rhombohedral cesium manganese trichloride (R-3m, no. 166) by r²SCAN+U+rVV10 and HSE06 → wavenumber of the most intense infrared band 233 cm^-1, integrated IR intensity (strongest peak) 265 km/mol, total infrared intensity 744 km/mol, ω_LO,max 300 cm^-1
monoclinic Se2O2F2 (C2, no. 5) by r²SCAN and r²SCAN+rVV10 → ω_LO,max 883 cm^-1